Computed values

Q: What does HSE06 (relaxed in HSE06) give for interstitial O in amorphous Ga-Zn oxide (Ga:Zn = 1:2) (at a site where it rests at charge 0 as a peroxide ion, with O bonded to Ga at 1.89 Å, Zn at 1.98 Å, and O bonded to Zn at 1.96 Å, Zn at 1.98 Å) (remark: a learned potential made the glass; not checked against measurements, and a related check on crystals missed; one site in one model; includes a lasting rearrangement of the glass; a lower form of another sort isn't counted)?
A: The effective electron correlation energy (U) is -0.66 eV.

Q: What does r²SCAN give for the C-for-Si substitution in the near-interface region of the SiO2/4H-SiC(1-100) stack (1.3 Å into the 4H-SiC from interface 2, at a site bonded to 3 C + 1 O) (remark: one site in one model; includes a wider rearrangement of the stack; its rebonding leaves an atom further out short of a bond; the same calculation in HSE06 missed its lab check)?
A: The defect effective U parameter centered on charge state +1 is 1.16 eV.

Task: estimate the r²SCAN result for interstitial Si near the interface of Si4O5N2 on Si(001) (1.2 Å into the Si from interface 1, bonded to 1 N + 1 O + 1 Si at charge +2, bonded to 1 N + 3 Si at charge 0) (remark: one site in one model; the same calculation in HSE06 missed its lab check).
Answer: defect effective U parameter centered on charge state +1 0.00 eV

Task: estimate the r²SCAN result for a near-interface interstitial H atom in the Al2O3-on-Al0.25Ga0.75N(0001) stack (4.6 Å into the amorphous Al2O3 from interface 2, the N face, (000-1), of Al0.25Ga0.75N against Al2O3, bonded to 1 O at charge +1, bonded to 2 Al at charge -1) (remark: one site in one model; its depth differs with its charge; the same calculation in HSE06 missed its lab check).
Answer: defect effective U parameter centered on charge state 0 -3.18 eV

Q: What does r²SCAN give for interstitial H near the interface of Al2O3 on cation-terminated In0.5Ga0.5As(001) (0.4 Å into the amorphous Al2O3 from interface 1, the upper cation-terminated (001) face of In0.5Ga0.5As against Al2O3, bonded to 1 O at charge +1, bonded to 1 In at charge -1) (remark: one site in one model; includes a wider rearrangement of the stack; the H stays a proton, with its electrons on the stack's own atoms; not converged with the cell's size; a charge may be bound only by the small cell; the same calculation in HSE06 missed its lab check)?
A: The defect effective U parameter centered on charge state 0 is -0.62 eV.

Q: What does r²SCAN give for an O vacancy near the interface of amorphous Al2O3 on β-Ga2O3(-201) (5.0 Å into the amorphous Al2O3 from interface 1, at a site bonded to 3 Al) (remark: one site in one model; a lower structure may be missing; the same calculation in HSE06 missed its lab check)?
A: The defect effective U parameter centered on charge state +1 is -0.80 eV.

Q: What does r²SCAN give for Si on C's site near the interface of Al2O3 on 4H-SiC(0001) (5.8 Å into the 4H-SiC from interface 2, the C face, (000-1), of 4H-SiC against Al2O3, at a site bonded to 4 Si) (remark: one site in one model; the same calculation in HSE06 missed its lab check)?
A: The defect effective U parameter centered on charge state +1 is 0.41 eV.

Task: estimate the HSE06 result for interstitial O in amorphous In-Ga-Zn oxide (In:Ga:Zn = 5:1:6) (at a site where it rests at charge 0 as a peroxide ion, with O bonded to In at 2.17 Å, Zn at 2.21 Å, In at 2.55 Å, and O bonded to In at 2.13 Å, In at 2.38 Å, In at 2.41 Å) (remark: a learned potential made the glass; not checked against measurements, and a related check on crystals missed; a single hole may be bound too weakly; one site in one model; a lower form of another sort isn't counted).
Answer: effective electron correlation energy (U) -1.30 eV

Q: What does HISS give for a Si vacancy near the interface of SiO2 on Si0.75Ge0.25(110) strained to Si (8.7 Å into the Si0.75Ge0.25 from interface 1, at a site bonded to 4 Si) (remark: one site in one model; a nearby site is lower; a lower state of another sort isn't counted; not converged with the cell's size; the same calculation in HSE06 missed its lab check)?
A: The defect effective U parameter centered on charge state +1 is 0.20 eV and the defect effective U parameter centered on charge state 0 is 0.70 eV.

Task: estimate the HISS result for a Si vacancy near the interface of Al2O3 on Si(001) (8.6 Å into the Si from interface 1, the upper (001) face of Si against Al2O3, at a site bonded to 4 Si) (remark: one site in one model; a nearby site is lower; a lower state of another sort isn't counted; the same calculation in HSE06 missed its lab check).
Answer: defect effective U parameter centered on charge state +1 0.70 eV

Q: What does HSE06 give for near-interfacial O_i defect in an a-ZrO2/a-SiO2 stack (0.8 Å into the amorphous ZrO2 from interface 1, bonded to 2 O at charge +2, bonded to 3 Zr at charge -2) (remark: one site in one model; the defect moves or rebonds away from this site; not converged with the cell's size; its depth differs with its charge; this method missed its lab check)?
A: The defect effective U parameter centered on charge state +1 is -0.49 eV, the defect effective U parameter centered on charge state 0 is 1.17 eV and the defect effective U parameter centered on charge state -1 is -1.09 eV.

Q: What does TASK give for nitrogen vacancy near the Si2N2O/Si(001) interface (0.2 Å into the Si from interface 1, at a site bonded to 3 Si) (remark: one site in one model; the defect moves or rebonds away from this site; the same calculation in HSE06 missed its lab check)?
A: The defect effective U parameter centered on charge state 0 is 0.15 eV.